First-principles data

The (310) face of ScZr4N4 (space group #87) was studied in DFT (r2SCAN), where its γ_surf equals 1.59 J m-2.